First-principles data

amorphous oxide of In and Ga in the atomic ratio 2:1, Ga atom (bonded to 5 O; 3.88 Å from the defect) at an O vacancy holding two H (charge 0; as two H on metals; the missing O was bonded to 4 In; nearest metals In at 2.1 Å, In at 2.2 Å, In at 2.6 Å, In at 2.6 Å and In at 3.5 Å) by LAK on r2SCAN geometries (remark: such values missed their lab check; a learned potential made the glass) => ⁷¹Ga quadrupole coupling constant (C_Q) 6.4 MHz
Na–Bi pair (neutral atoms, isolated), head-on approach along the lowest potential curve found, at the stated c.m. energy by scalar-relativistic CCSD(T) (remark: not checked against measurements; less sure, as one determinant describes the pair poorly) => closest-approach distance at 300 eV 0.799 Å
strontium-doped ZrO₂ in the polar Pca2_1 phase, Sr on 3.12% of cation sites with compensating V_O on 1.56% of O sites, single-domain (001) epitaxial film at +3% in-plane biaxial strain, single Zr₃₁SrO₆₃ SQS, 1 ∥ long axis, 3 ∥ polarization defined relative to the fluorite phase by r2SCAN+rVV10 (remark: not checked against measurements) => piezoelectric charge constant d33,f of a clamped film, perpendicular to the film plane -8.78 pm/V
monoclinic HfO₂, carbon-hydrogen pair (C(O)–Hᵢ), charge +1, at a 3-fold site of O, C1 symmetry, local vibrational mode: the highest of 3, mainly a stretch of C-H by r²SCAN => harmonic vibrational frequency 3142 1/cm, ω_harm (defect H → D) 2301 1/cm, harmonic wavenumber ν̃ with the defect's carbon-12 atom replaced by carbon-13 3134 1/cm
alpha-Al₂O₃, silicon-hydrogen pair (Si(Al)–Hᵢ), charge +1, spin 1/2, about C1 symmetry, nucleus: Si with 6 O at 1.76 to 1.88 Å, part of the defect, 3.61 Å from the atom with the most spin by PBEsol on HSE06 geometries (remark: this charge is never the stable one) => site spin magnetisation (Voronoi-cell integration) 0.004 electrons
gas-phase reaction between WF₆ and SiF₂ yielding the insertion product W(SiF₃)F₅ by transition-state theory with Eckart tunneling on PBE0-D3(BJ)//ωB97X-D3(BJ) (ωB97X-V for some structures) (remark: the same calculation in ωB97M-V missed its lab check on rates; may be far slower at low pressure) => log₁₀ of the rate coefficient in cm³ molecule⁻¹ s⁻¹ at 100 °C in the high-pressure limit -20.6, log₁₀ of the rate coefficient in cm³ molecule⁻¹ s⁻¹ at 200 °C in the high-pressure limit -19.2, log₁₀ of the rate coefficient in cm³ molecule⁻¹ s⁻¹ at 300 °C in the high-pressure limit -18.2, log₁₀ of the rate coefficient in cm³ molecule⁻¹ s⁻¹ at 400 °C in the high-pressure limit -17.6
gaseous TiCp2Me2, name: bis(cyclopentadienyl)dimethyltitanium by ωB97M-V//ωB97X-D3(BJ) => energy change of the cation on relaxation from the neutral geometry -0.67 eV, ΔE_relax (anion, neutral geometry → anion geometry) -0.25 eV
BF₃ adsorption complex on fully NH-terminated TiN(111), the NH sitting in the following N layer positions, non-dissociative adsorption, θ = 1.08 nm⁻² by vdW-DF2 (remark: not checked against measurements; an idealized termination) => binding energy to the surface (negative if bound) -0.33 eV
4H-SiC [P6₃mc, #186], indium on the silicon site (In(Si)), polytype 4H, site Si_h, q = -1, carrier scattering excluded, direction-averaged by PBEsol (partly with r2SCAN force constants) + T-matrix and Boltzmann transport (remark: the same calculation in r2SCAN missed its lab check on dopants that give free carriers; the defect's scattering is probably a little low; rough, as it's largely extrapolated to long waves; from a small supercell, whose images affect the defect strongly) => lattice thermal conductivity (LTC) with 1 × 10^21 defects/cm^3 at room temperature 55.2 W m-1 K-1
OH-terminated amorphous SiO₂ (4.1 OH nm⁻²), reaction O-H* + AlMe2(OiPr) → O-AlMe2* + iPrOH (AlMe2(OiPr) = isopropoxodimethylaluminium) at a full inhibitor layer of (dimethylamino)trimethylsilane (bound by SiMe3(NMe2) + H* → SiC3H9* + C2H7N; 2.8 per nm²), less one molecule per cell,, 1.45 nm² periodic slab, gas held at 10 Pa by transition-state theory on HSE06-D3(BJ)//r2SCAN+rVV10 (remark: not checked against measurements; one patch of a glass that a learned potential made; the slab has a lower form; with estimated vibrations) => k_B T² d ln k_des/dT for the gaseous product at 250 °C 0.52 eV, log10(k_des/s⁻¹) of the gaseous product at 250 °C 12.0
amorphous InGaZnO₄ with a low mass density of 4.75 g cm⁻³, O atom (bonded to 3 Ga; 2.79 Å from the defect) at an O vacancy (charge +2; the missing O was bonded to 2 Ga and 1 Zn; nearest metals Ga at 2.5 Å, Ga at 2.9 Å, Zn at 3.0 Å, Ga at 3.6 Å and In at 3.8 Å) by r²SCAN (remark: such values missed their lab check; a learned potential made the glass) => ¹⁷O quadrupolar coupling constant C_Q 4.85 MHz, electric field gradient asymmetry parameter 0.68
Ag in place of one Cu atom 1.8 Å below the Cu(100) surface by rev-vdW-DF2 (remark: this method missed its lab check on pure metals) => formation energy of substitutional Ag on the Cu site (referenced to the elemental solids) 0.45 eV, solute segregation energy (zero at the corresponding site 5.4 Å deep, negative where this site is more stable) 0.04 eV
O vacancy with added N near the interface of orthorhombic Hf0.5Zr0.5O2(100) on amorphous SiO2, in orthorhombic Hf₀.₅Zr₀.₅O₂, 0.3 Å from interface 1 by TASK (remark: one site in one model; shallow levels aren't counted; the passivant doesn't stay bonded at the defect; includes a wider rearrangement of the stack) => q_stable at E_F = E_VBM of orthorhombic Hf₀.₅Zr₀.₅O₂ 4 e, equilibrium defect charge state for E_F at the orthorhombic Hf₀.₅Zr₀.₅O₂ CBM -1 e
Mo₃Si(110) slab with one Hf atom substituted at the Mo site 0.6 Å below its Si-terminated surface by BEEF-vdW on rescaled rev-vdW-DF2 geometries (remark: the same calculation in rev-vdW-DF2 missed its lab check on pure metals) => formation energy of substitutional Hf on the Mo site (referenced to the elemental solids) -1.05 eV, solute segregation energy (zero at the corresponding site 4.1 Å deep, negative where this site is more stable) -0.97 eV
rupture of the silicon–silicon bond in a Si(OH)₃-SiH₃ cluster representing silicon by HF together with H₃O⁺ in aqueous medium, 1 M pre-complexed etchant, +3 explicit H2O, associative route by LC-ωPBE-D3(BJ)/SMD//B3LYP-D4 (remark: this method missed its lab check) => Gibbs free energy of the reactant complex relative to the separated reactants at 25 °C 27.3 kJ/mol, ΔG‡(TS1) vs. separated reactants (Si–F formation + H transfer, 25 °C) 64.1 kJ/mol, relative Gibbs energy of the intermediate adduct (25 °C, separated reactants taken as zero) 59.9 kJ/mol, free energy of the second transition state (Si–Si bond breaking, 2 hydrogen transfers) with respect to the isolated reactants at 25 °C 118.8 kJ/mol, ΔG_PC relative to isolated reactants (T = 25 °C) -95.4 kJ/mol
F adatom on a bare Ag(111) slab, θ = 0.87 nm⁻² by r2SCAN+rVV10 => deformation energy of the substrate 0.08 eV, interaction energy of the strained adsorbate and surface in the distortion/interaction analysis -3.86 eV, nonlocal dispersion contribution to the adsorption energy -0.09 eV, change in zero-point vibrational energy on adsorption 0.04 eV, highest normal-mode wavenumber of the adsorbate in the harmonic approximation 313 1/cm
oxygen vacancy near the a-HfO₂/a-InGa₃Zn₂O₈ interface, d = 2.5 Å from interface 1 into a-InGa₃Zn₂O₈, first shell 2 Ga / 1 In by HSE06 (remark: one site in one model) => net spin magnetic moment in charge state 0 0.00 μ_B, minimum cross-vacancy Ga-In distance, q = 0 2.79 Å
clean RuAl(110) surface, C atom (in C2H6Al; bonded to 3 H and Al, and to Ru of the surface) of reacted AlHMe2 (split into C2H6Al (on Ru) and H (on Ru)), θ = 1.00 nm⁻² by RPBE ΔSCF on r2SCAN+rVV10 geometries (remark: not checked against measurements; other products may be lower) => core-level C 1s binding-energy shift (relative to C bonded to 3 H and Al in gaseous AlHMe2, after adding the adsorbate-free surface's work function) -1.47 eV
pristine Cu₂O(111), ordered monolayer of the phosphonic acid C11H25O4P (R-PO(OH)2 → RPO3H* + H*, R = 11-hydroxyundecyl, H* on a surface anion), surface density 4.84 molecules per nm², 3 in each cell by r2SCAN+rVV10 on rev-vdW-DF2 geometries (remark: this kind of calculation missed its lab check; such changes were mostly too negative; a non-stoichiometric surface may be more stable; not every molecule is bonded to the surface; protons moved, so the layer isn't quite the equation's product; includes a rearrangement of the surface) => surface-dipole contribution to the work function change on coating (vacuum-level step, no band bending) -0.13 eV
m-ZrO₂(1̄11) hydroxylated with 4.5 bridging OH nm⁻², reaction HfI4 → HfI3* + I*, 1.33 nm² periodic slab, gas held at 10 Pa by transition-state theory on r2SCAN+rVV10 (remark: this method missed its lab check on sticking probabilities; includes a rearrangement of the surface; the product can fall back, so it assumes a further step that takes 1 s) => log10 of the net rate per site in s⁻¹ at 150 °C, for this reaction in the absence of competing ones 0.3, log10 of the net rate per site in s⁻¹ at 250 °C, for this reaction in the absence of competing ones 0.3, log10 of the net rate per site in s⁻¹ at 350 °C, for this reaction in the absence of competing ones 0.3, log10 of the net rate per site in s⁻¹ at 450 °C, for this reaction in the absence of competing ones 0.3
gas-phase ion-pair formation e⁻ + PCl2(NHMe) → PCl(NHMe)⁺ + Cl⁻ + e⁻ by CCSD(T)//ωB97X-D3(BJ) (remark: not checked against measurements) => reaction threshold energy from thermochemistry at 0 K 6.79 eV
Hf–Ir pair (neutral atoms, isolated), head-on approach along the lowest potential curve found, at the stated c.m. energy by scalar-relativistic PBE0 (remark: not checked against measurements) => closest-approach distance at 300 eV 0.980 Å, closest-approach distance at 1000 eV 0.759 Å, closest-approach distance at 3000 eV 0.578 Å
diamond (C), substitutional potassium atom (K(C)), charge state +1, 2 unpaired electrons, free-carrier scattering neglected, defect concentration 1 × 10²⁰ cm⁻³ by PBEsol (partly with r2SCAN force constants) + T-matrix and Boltzmann transport (remark: the same calculation in r2SCAN missed its lab check on dopants that give free carriers; leaves out scattering by the defect's spin or reorientation; from a small supercell, whose images affect the defect strongly; rough, as it relaxed to another structure than r2SCAN's; that move may be an artifact of one k-point; rough, as its distortion may be an artifact of one k-point) => phonon heat conductivity at a temperature of 200 K 899 W m-1 K-1, phonon heat conductivity at a temperature of 400 K 435 W m-1 K-1, phonon heat conductivity at a temperature of 600 K 373 W m-1 K-1
SiO₂/GaN structure with polar interfaces, Ga atom (bonded to 1 H at 1.82 Å and 4 N at 1.97 to 2.02 Å; bonded to the added H; 5.8 Å into the GaN from the interface at the Ga face (0001) of GaN) at interstitial H (charge -1; 5.2 Å into the GaN from the interface at the Ga face (0001) of GaN) in a stack by HSE06 ΔSCF (remark: atoms' shifts narrowly missed their lab check; one small model of the interface) => Ga 2p binding energy shift referenced to the average in the interior of defect-free GaN -0.69 eV
amorphous mixed oxide of indium, gallium and zinc in the atomic proportions 5:1:6, H atom (neighbours Ga at 1.66 Å (which has 3 O), In at 1.88 Å (4 O); nearest O at 2.72 and 2.79 Å) at an O vacancy holding two H (charge 0; as two H on metals; the missing O was bonded to 2 In and 1 Ga; nearest metals Ga at 1.8 Å, In at 2.1 Å, Zn at 3.0 Å, In at 3.2 Å and Zn at 3.4 Å) by LAK on r2SCAN geometries (remark: such values missed their lab check, which had only other elements; a learned potential made the glass; includes a lasting rearrangement of the glass) => ²H QCC (C_Q) 0.071 MHz, electric field gradient asymmetry parameter 0.34
gas-phase dissociative ionization e⁻ + GeMe3(SiH3) → GeMe2(SiH3) + CH3⁺ + 2 e⁻ by B2GP-PLYP-D3(BJ)//ωB97X-D3(BJ) (remark: not checked against measurements) => reaction threshold energy from thermochemistry at 0 K 13.02 eV
wurtzite CoO(0001) with 5.7 bridging OH per nm² (a model of cobalt's native oxide), HfCl4 adsorbed on a full inhibitor layer of butanethiol (bound by BuSH + OH* → C4H9S* + H2O; 5.7 per nm²), less one molecule per cell,, 1.40 nm² cell, gas at 10 Pa by transition-state theory on r2SCAN+rVV10 (remark: not checked against measurements; with estimated vibrations) => base-10 logarithm of the equilibrium fractional coverage of the intact adsorbate at 250 °C, without reactions -3.6
amorphous mixed oxide of indium, gallium and zinc in the atomic proportions 2:1:1, Zn atom (bonded to 4 O; 2.44 Å from the defect) at interstitial H (charge -1; as a hydroxyl; nearest metals Zn at 2.4 Å, Zn at 2.5 Å, In at 2.6 Å, In at 2.8 Å and In at 3.0 Å) by r²SCAN (remark: not checked against measurements; a learned potential made the glass; metals trap two of the electrons, and in HSE06 such forms are almost never as stable as charge +1; without the cell's charged background, about 0.2 eV higher per unit of positive charge; with the core hole its sign may differ) => Zn 1s BE shift (initial state only) vs. mean Zn BE of the defect-free film 0.24 eV, Zn 1s binding energy shift without final-state effects, relative to the same atom in the absence of the defect -0.22 eV
F dopant at the O site of amorphous Ga-Zn-O with cation ratio Ga:Zn = 1:1, oxygen position formerly bound to one gallium (1.79 Å) and two zinc atoms (1.90, 1.95 Å) by HISS (remark: a learned potential made the glass; not checked against measurements; one site in one model; includes a lasting rearrangement of the glass) => trap depth E_c − E_t (1-/1+) -0.02 eV
aqueous [Mn(NH3)(H2O)5]³⁺, octahedral, quintet by ωB97M-V/SMD//B3LYP-D4 with no outer waters => HOMO level -11.529 eV, LUMO energy (may be a diffuse state) -2.670 eV, continuum-model energy of solvation -1949.4 kJ/mol, μ about the COM 4.31 D
the bcc Ta(110) / fcc Rh(111) junction, listed from the bottom up, matched at 9:11 surface cells, strained by up to 0.3%, each crystal's close-packed rows turned from the last one's by 5° by r2SCAN + Landauer transport (remark: this method missed its lab check; an idealized interface; it has moments that may be an artifact) => specific resistance 0.855 fΩ m², ⟨R⟩ for electrons impinging from the bottom Ta lead 57.4 %, electron reflection coefficient R (mean), top Rh side incidence 66.9 %, ballistic Landauer conductance per unit area 0.7275 ×10¹⁵ S/m²
first intermediate in the aqueous cleavage of the Si-Si bond of SiH2(SiH3)-SiH3 (a cluster model of silicon) by HF2⁻, 3 further explicit waters, etchant at 1 mol/L, associative path; at this point: adduct by ωB97M-V/SMD//B3LYP-D4 => WBI of the Si–Si bond to the leaving group 0.97, partial charge on the central Si from IAO population analysis 0.48 e, q_IAO(leaving Si) 0.33 e, Wiberg index of the Si–F bond just formed 0.26